{"compound": "Sc2CoNi3", "space_group": "P6_3/mmc, no. 194", "method": "r²SCAN", "zz component of the Sc electric-field-gradient tensor in its principal axis system [×10²¹ V/m²]": -0.30, "EFG asymmetry parameter η at the Sc site": 0.13, "magnitude of C_Q(Sc) [MHz]": 1.58, "highest pure quadrupole resonance frequency of scandium [MHz]": 0.337, "zz component of the Co electric-field-gradient tensor in its principal axis system [×10²¹ V/m²]": 4.26, "EFG asymmetry parameter η at the Co site": 0.78}
{"compound": "MgIn6Ga2", "space_group": "Immm, no. 71", "method": "r²SCAN", "Re ε_r at 633 nm wavelength": -36, "imaginary part of the dielectric constant at a wavelength of 633 nm": 18}
{"compound": "C10H14N2O5", "space_group": "P1", "method": "r2SCAN+rVV10", "a-axis hole mass m_h,a [m₀]": 2.7, "hole mass along an axis tilted 8° from [01−1] [m₀]": 45}
{"compound": "Fe2Co3Ga", "space_group": "P-3m1", "method": "r²SCAN", "worst-axis resistivity scaling figure of merit ρ_0 × λ [×10⁻¹⁶ Ω m²]": 17.9, "spin polarization of the current [%]": 100}
{"compound": "Y3TiPt12", "space_group": "P4/mmm, no. 123", "method": "r²SCAN", "unscreened plasma energy of the conduction electrons [eV]": 3.74, "minimum unscreened ħω_p over polarizations [eV]": 3.33, "lowest plasmon energy [eV]": 12.69, "total solar absorptance of an opaque surface [%]": 43, "VLT (10 nm film) [%]": 13, "width of the hyperbolic region [eV]": 0.00}
{"compound": "La4N3S", "space_group": "R-3m, no. 166", "method": "r²SCAN", "zz component of the S electric-field-gradient tensor in its principal axis system [×10²¹ V/m²]": 0.76, "EFG asymmetry parameter η at the S site": 0.00, "magnitude of C_Q(S) [MHz]": 1.27, "highest pure quadrupole resonance frequency of sulfur [MHz]": 0.634}
{"compound": "SiSe2", "space_group": "P21/c", "method": "r2SCAN+rVV10", "avg. Bader vol. (Si) [Å3]": 8.3, "avg. Bader vol. (Se) [Å3]": 37.5}
{"compound": "YMoN3", "space_group": "C2/c, no. 15", "method": "r²SCAN", "conduction-band effective mass at 31° from the c axis [m₀]": 1.1, "electron effective mass m_e* along the b direction [m₀]": 1.6, "m_n* at 31° to the bc-plane normal [m₀]": 3.6}
{"compound": "beta-RbSmMo2O8", "method": "r²SCAN", "energy offset between the first and second valence bands [eV]": 0.00}
{"compound": "Cu2FeScO4", "space_group": "P-3m1, no. 164", "method": "r2SCAN + spin-orbit coupling", "magnetic anisotropy constant K [MJ/m³]": 0.60, "MAE [meV per magnetic atom]": 0.36}
{"compound": "V12MoSi3", "space_group": "Pmmm, no. 47", "method": "r²SCAN", "average interband ε₂ between 800 and 2500 nm": 71}
{"compound": "Sr2MnPd4As3", "space_group": "P-4m2, no. 115", "method": "r²SCAN", "formation energy [eV atom⁻¹]": -0.79}